DFT-PBEsol run on orthorhombic Ti-Nb-Pd compound Ti4Nb3Pd (space group No. 47), neutral vacancy on the Nb sublattice (14-fold site), 32 atoms per supercell finished: average DOS within approximately ±0.4 eV of the Fermi level = 1.392 states/eV per atom
hybrid DFT (HSE06) run on hexagonal zirconium gold carbide Zr2AuC (space group No. 194), Si-for-C substitution, substituted fraction x = 1/8 (remark: doubtful: it includes the strain energy of another functional's geometry) finished: substitution energy = 2.08 eV
vdW-DF3-opt1 run on tetragonal Mo-Ru-Al compound MoRu2Al(1 1 0) (space group No. 123), slab thickness = 8.4 Å finished: WF = 4.97 eV
DFT (r2SCAN) run on tetragonal Ti-Ta-Nb-Co compound TiTaNb2Co8 (space group No. 115), neutral vacancy on the Nb sublattice, supercell size: 24 atoms, reference: pure elements (remark: doubtful) finished: formation energy E_f = 2.24 eV
hybrid DFT (HSE06) run on Pt3Se4Te2, neutral vacancy on the Te sublattice (site 2 of 2) in a sheet, 27 atoms per supercell (remark: doubtful) finished: theoretical widest DOS gap near the Fermi level EF = 0.425 eV, theoretical electronic gap between occupied and empty levels = 0.425 eV
DFT-PBEsol run on orthorhombic Hf-Zr-Co compound HfZr3Co4 (space group No. 47), neutral vacancy on the Zr sublattice (site 2 of 2), 32 atoms per supercell finished: average DOS within approximately ±0.4 eV of the Fermi level = 0.927 states/eV per atom
DFT-PBEsol run on Pd2CuSn (space group Pmmm) finished: atomic volume = 15.1 A^3/atom
HISS run on In4P3As (space group P3m1), (11-20) surface, 10.5 Å film finished: theoretical band gap = 2.13 eV
AM05 run on Mg3Y3PtCuZn (space group P3), neutral Mg interstitial, 27-atom cell finished: average DOS within approximately ±0.4 eV of the Fermi level = 0.684 states/eV per atom
PBEsol+DMFT run on ScCoTiSi2 (space group C2/m) finished: highest long-lived on-site d-electron moment in the paramagnetic (PM) phase = 0.159 Bohr magnetons, maximum instantaneous local moment of a d shell = 1.642 Bohr magnetons
DFT (r2SCAN) run on rhombohedral strontium indium chromium oxide Sr3InCrO6 (space group No. 167), Cd-for-In substitution, substituted fraction x = 1/4 (remark: not the ground state; doubtful: the run may have ended in a false, metastable or unconverged electronic or spin state) finished: substitution energy = 1.50 eV
DFT (r2SCAN) run on tetragonal titanium gallium carbide Ti6Ga2C (space group No. 123), neutral vacancy on the Ti sublattice (12-fold site), 36 atoms per supercell finished: mean outward NN displacement Δr around the defect = -0.026 Å, largest atomic shift in the host crystal = 0.206 Å
BEEF-vdW run on trigonal zirconium titanium tin selenide ZrTiSn2Se8 (space group No. 156), neutral vacancy on the Sn sublattice (site 2 of 2), 48 atoms per supercell (remark: doubtful: the moment doesn't fit the electron count, so bands are partly filled on this k-mesh) finished: theoretical electronic gap between occupied and empty levels = 0.000 eV
hybrid DFT (HSE06) run on CaGaBSnO6 (space group R3) (remark: doubtful: the cell and its end members may not have kept one structure) finished: mixing energy relative to CaB2SnO6 and CaGa2SnO6 in the R-3 structure = 131.1 meV atom⁻¹
rVV10 run on Zr2V3W (space group R-3m), neutral V vacancy, 24-atom cell, from the pure elements (remark: doubtful: it includes the strain energy of another functional's geometry) finished: formation energy E_f = 2.48 eV
MS2 run on orthorhombic tungsten semicarbide (W2C) (space group No. 60), Si-for-C substitution, substituted fraction x = 1/8 (remark: doubtful: it includes the strain energy of another functional's geometry) finished: substitution energy = 3.66 eV